Simulation summary

bare Co(0001) surface, surface Co atom (bonded to 9 Co, and to 2 C and Ru of the adsorbate; level with the adsorbate-free surface's top heavy atom) beside the adsorbed product of the step Ru(dmbd)(CO)3 → Ru(dmbd)(CO)2* + CO* (dmbd = 2,3-dimethylbutadiene), coverage 1.19 per nm² by PBEsol ΔSCF on r2SCAN+rVV10 geometries (remark: its lab check passed, but had no case like this; its calibration, in a metal, may not carry over; the product may have lower forms; about the mean of a spin-split line) => Fermi-referenced Co 2p3/2 XPS binding energy calibrated to a single measured peak 778.28 eV
pristine CoSi2(111) terminated by a complete Si–Co–Si triple layer, surface Co atom (bonded to 7 Si, and to Zn of the adsorbate; 0.6 Å below the adsorbate-free surface's top heavy atom) beside reacted ZnMe2 (split into CH3Zn (on Co) and CH3 (on Si)), coverage 0.91 per nm² by PBEsol ΔSCF on r2SCAN+rVV10 geometries (remark: its lab check passed, but had no case like this; its calibration, in a metal, may not carry over; other products may be lower) => Fermi-referenced Co 2p3/2 XPS binding energy calibrated to a single measured peak 778.46 eV